Computed values

At the LDA on r2SCAN+rVV10 geometries level, a shorted capacitor of wurtzite AlN (0001) between Ti-ended TiN(111) electrodes (8 cation planes thick, rock-salt TiN strained to fit the film, abrupt single-domain model, with 1/3 N added for each outermost cation at its top interface, polarized toward the top interface) (remark: not checked against measurements; includes any change in the interface's reconstruction) shows a formation energy with respect to the stoichiometric interface and N2 at 0 K, without corrections of -2.23 eV per N added.